Calculated properties

Q: What does transition-state theory on optB88-vdW//r²SCAN+rVV10 give for the reaction MoOF4 → MoOF3* + F* at a full inhibitor layer of acetic acid (bound by AcOH + OH* → C2H3O2* + H2O; 3.4 per nm²) on amorphous SiO2 surface with an OH density of 4.1 nm⁻² (A = 1.45 nm², P = 10 Pa) (remark: not checked against measurements; one patch of a glass that a learned potential made; the slab has a lower form; with estimated vibrations)?
A: The log10 k_fwd (k_fwd in s⁻¹, adsorbed reactant) at 400 °C is 0.7.